Calculated properties

At the r2SCAN+rVV10 level, a surface As atom (bonded to 3 Ga, and to Si of the adsorbate; 0.4 Å below the adsorbate-free surface's top heavy atom) beside reacted Si2Cl6 (split into Cl5Si2 (on As) and Cl (on Ga)) on pristine GaAs (110) facet (adsorbed at an areal density of 0.74/nm²) (remark: other products may be lower) shows a shortest bond length As-Ga of 2.46 Å, a longest bond length As-Ga of 2.55 Å and a bond length As-Si (to the adsorbate) of 2.32 Å.

At the PBEsol ΔSCF on r2SCAN+rVV10 geometries level, a surface Y atom (bonded to 6 O, and to Cl of the adsorbate; 0.9 Å below the adsorbate-free surface's top heavy atom) beside reacted MoO2Cl2 (split into ClMoO2 (on O and Y) and Cl (on Y)) on hydroxylated cubic bixbyite Y2O3(111) (3.1 bridging OH/nm²) (adsorbed at an areal density of 0.52/nm²) (remark: its lab check passed, but had no case like this; its calibration, in a metal, may not carry over; other products may be lower; less sure for a transition metal in a compound) shows a core-level Y 3d5/2 binding energy (from the vacuum level of the adsorbate-free surface, calibrated to one measured line) of 160.35 eV.

According to DFT (r2SCAN), amorphous Al2O3 with one added Ti atom (in charge state +2, EF = (E_VBM + E_CBM)/2, averaged over the most favourable site per cell) (remark: not checked against measurements; a learned potential made the glass) has a solution energy (against bulk Ti) of -0.87 eV and a solution energy (against a free Ti atom) of -5.51 eV.

At the r2SCAN+rVV10 level, a metal–ferroelectric–metal stack (P4mm PbZr0.5Ti0.5O3 (001) film, NiAl (001) electrodes with Ni termination, short-circuited) (16 cation planes thick, ending in (Zr,Ti)O2 below and PbO above, ordered alloy, CsCl-type NiAl strained to fit the film, abrupt single-domain model, polarized toward the top interface) (remark: not checked against measurements) shows an out-of-plane electric field in the film (negative if it opposes the polarization) of -2.1 MV/cm.

At the DFT (r2SCAN) level, InGaZnO4 (R3m) with Mn on 11.1% of the In sites (1.4×10²¹ cm⁻³) (crystal with Ga and Zn in separate layers, periodic array of neutral dopants, at the undoped r2SCAN lattice, no spin-orbit coupling) (remark: not checked against measurements) shows a share of the conduction band edge on Mn of 1.0 % and a spin splitting of the conduction band edge (minority minus majority) of 0.015 eV.

At the PBEsol on r2SCAN+rVV10 geometries level, a wurtzite-phase Ga0.67Sc0.33N (0001) layer between two grounded Si-terminated NiSi2 (111) contacts (thickness 8 cation planes, zigzag-ordered alloy, fluorite-type NiSi2 electrode strained to the film, abrupt single-domain model) (remark: the same calculation in HSE06 missed its lab check) shows an electron barrier (interface that the polarization points away from) of 1.51 eV, an electron barrier (interface that the polarization points toward) of 1.43 eV, a hole barrier (interface that the polarization points away from) of 1.53 eV and a hole barrier (interface that the polarization points toward) of 1.61 eV.

At the LAK + Landauer transport level, Ag at the Σ13 (431) symmetric tilt boundary with a [-111] tilt axis in bcc molybdenum (replacing Mo, 0.99 solute atoms per nm²) (remark: the same calculation in r2SCAN missed its lab check on pure metals' clean boundaries; may not be converged) shows a specific resistance added to the clean boundary's of 0.029 fΩ m², a specific resistance of 0.892 fΩ m², a mean electron reflection probability of 50.4 % and a Landauer conductance per area of 0.5654 ×10¹⁵ S/m².

At the optB88-vdW//rev-vdW-DF2 level, the dissociation of cyclo[CH(SiI3)CHCHCHCH]* into cyclopentadienyl* and SiI3* on the Si-terminated (021) surface of ZrSi2 (axes c < a < b) (remark: the same calculation in rev-vdW-DF2 missed its lab check) shows an activation barrier from the adsorbed reactant of 0.96 eV and an energy of the transition state relative to the gas-phase reactant of -0.79 eV.

According to HSE06 on r2SCAN geometries, Si3Ge (P-4m2) doped with magnesium to 7.5×10²⁰ cm⁻³ (2.08% of the silicon sites) (ordered alloy, neutral dopants (periodic supercell), site neighbored by 2 Si and 2 Ge, pristine r2SCAN lattice, site symmetry mm2, spin-orbit coupling excluded) (remark: not checked against measurements; its carriers are neither clearly free nor bound; the valence band edge is ill-defined) has a calculated mean energy of the second-lowest minority-spin impurity band in the gap (above the valence band edge) of 0.38 eV, a calculated bottom of the second-lowest minority-spin impurity band in the gap (above the valence band edge) of 0.24 eV, a calculated top of the second-lowest minority-spin impurity band in the gap (above the valence band edge) of 0.50 eV, a filling of the second-lowest minority-spin impurity band in the gap of 0.0 %, a share on Mg of the second-lowest minority-spin impurity band in the gap of 4 % and a share on Mg's neighbors of the second-lowest minority-spin impurity band in the gap of 34 %.

According to ωB97M-V//ωB97X-D3(BJ), the gas-phase dissociative ionization e⁻ + Hf(OMe)4(NMe3) → Hf(OMe)4⁺ + NMe3 + 2 e⁻ (remark: not checked against measurements) has a thermochemical threshold energy at 0 K of 9.93 eV.

According to TASK on r2SCAN geometries, La-substituted InGaZnO4 (R3m, 11.1% of the Ga sublattice, 1.4×10²¹ cm⁻³) (crystalline, Ga and Zn in distinct layers, ordered neutral dopants, lattice constants fixed at pristine r2SCAN values, SOC neglected) (remark: not checked against measurements) has a number of free carriers per dopant in the host's bands of 0.00.

At the DD-r2SCAN level, the Ca–N complex (Ca(Hf)–N(O)) in m-hafnium dioxide (most stable geometry for each charge state) (remark: the supercell may bias an open shell's anisotropy; not checked against measurements) shows a lowest principal value of the elastic dipole (positive if it expands the crystal) (charge +2, Fermi level at the valence band top) of 7.8 eV, a middle principal value of the elastic dipole (positive if it expands the crystal) (charge +2, Fermi level at the valence band top) of 18.2 eV and a highest principal value of the elastic dipole (positive if it expands the crystal) (charge +2, Fermi level at the valence band top) of 18.3 eV.

According to HSE06 on r2SCAN geometries, an O atom (bonded to 3 In; 2.39 Å from the defect) at interstitial H (charge -1; as H on metal; nearest metals In at 1.8 Å, In at 1.8 Å, Ga at 3.0 Å, Ga at 3.1 Å and In at 3.3 Å) in amorphous oxide of In and Ga in the atomic ratio 2:1 (remark: such values missed their lab check; a learned potential made the glass; usually not the lowest form at this charge) has a quadrupole coupling C_Q of ¹⁷O of 6.49 MHz.

According to r2SCAN+rVV10, the etch step H(g) → H (on the site's neighbour Si), with the surface's Ge-Si parted (the first reaction of H• near the Si-Si back bond of (*GeF)(*Si)2SiF) on (100)-oriented Si0.5Ge0.5 with a 2×1 surface whose dimer atoms each carry one F (near the site: one Si that starts bonded to Si at 2.35, Ge at 2.40, Ge at 2.40 and Ge at 2.40 Å, 1.22 nm² cell) (remark: its k-points omit Γ, so the gap may be too wide; one random arrangement of the alloy) has a highest occupied level of the slab (before the step, relative to vacuum) of -7.05 eV and a lowest unoccupied level of the slab (before the step, relative to vacuum) of -5.64 eV.

According to DFT (r2SCAN), Si-terminated NiSi2(111)/Ta-terminated TaN(0001) (WC type) coincidence interface with Al on the Ni site (Γ = 1/0.88 atoms/nm², 7:12 interface supercell, twisted by 10.9°, TaN lattice strained -1% and -1%) (remark: not checked against measurements; an idealized interface, with no sites tried inside the TaN; the host has moments that may be an artifact; the conductor would break within itself first) has a free-surface segregation energy from a substitutional site in bulk NiSi2 (negative if bound) (solute on the TaN fracture surface) of -0.91 eV.

According to r2SCAN+rVV10, isolated Ti_ad on Al(111) (biaxial tension, ε = 1.5%) has an energy change on exchange with a surface atom of -1.881 eV.

According to r2SCAN+rVV10, polar orthorhombic (Pca21) Hf0.75Zr0.25O2 with Si on 6.25% of the cation sites (stress-free, one quasi-random Hf23Zr7Si2O64 cell) (remark: not checked against measurements) has a calculated band gap (counting any defect levels) of 4.7 eV.

According to optB86b-vdW on r2SCAN geometries, interstitial Li in Ta4N5 (I4/m) (remark: not checked against measurements) has a solution energy (against bulk Li) of -1.27 eV.

At the optB88-vdW//rev-vdW-DF2 level, Ru(CH3C(O)CHC(CH2)O)(acac)(CO)2 adsorbed on Al/Ru-terminated RuAl(110) (acac: acetylacetonate) (remark: the same calculation in rev-vdW-DF2 missed its lab check) shows a formation energy (against Ru(s), CH4(g), H2O(g) and H2(g)) of 10.33 eV.

At the DFT (PBEsol) level, polar orthorhombic (Pca21) HfO2 with Sr on 6.25% of the cation sites and compensating vacancies on 3.12% of the O sites ((111) film at 0% biaxial strain, one quasi-random Hf30Sr2O62 cell, uniform polarization reversal through the tetragonal structure) (remark: the same calculation in r2SCAN+rVV10 missed its lab check; the tetragonal structure is distorted; real films switch at far lower fields) shows an intrinsic coercive field from the path's steepest slope (forward) of 15.4 MV/cm and an intrinsic coercive field from the path's steepest slope (backward) of 8.5 MV/cm.

According to hybrid DFT (HSE06), Be substituting for Bi in BiSbTe3 (P2/m) (chemically ordered alloy, elemental reservoirs (Δμi = 0 for all species)) (remark: an unsure finite-size correction; not checked against measurements) has a formation energy with Fermi level in mid gap of 0.30 eV, a most stable charge with Fermi level in mid gap of -1 e and a formation energy with Fermi level at valence band top (charge -1) of 0.62 eV.

At the r2SCAN+rVV10 level, EtSH adsorbed on α-cristobalite SiO2(101) with 4.9 OCH3 per nm² (coverage 0.61 per nm², reacted: split into C3H8S (with CH3 from the surface, unbound) and H (on O), 1 S-H bond opened) (remark: not checked against measurements; other products may be lower) shows a reactive adsorption energy from the gas (negative if exothermic) of -1.12 eV.

According to r2SCAN+rVV10, a Ge dangling bond (backed by two Si and one Ge) near the interface of SiO2 on relaxed Si0.5Ge0.5(001) (0.9 Å into the Si0.5Ge0.5 from interface 1, total charge 0, reaction: Ge• + HF → Ge-F + H) (remark: one path at one site in one model; not checked against measurements) has a reaction energy from separated reactants to separated products of 0.90 eV.

At the r2SCAN on HSE06 geometries level, the F–Ti complex (F(O)–Ti(Hf)) in zircon-type hafnium(IV) silicate (charge -1, spin 1, about Cs symmetry, nucleus: O with 1 Si at 1.60 Å, 1 Ti at 2.11 Å and 1 Hf at 2.13 Å, 2.11 Å from the atom with the most spin) (remark: in a test radical the isotropic part was over 25% off the all-electron value) shows an isotropic ¹⁷O hyperfine coupling a of 2.62 MHz and an axial ¹⁷O hyperfine coupling b (A∥ = a + 2b) of -0.03 MHz.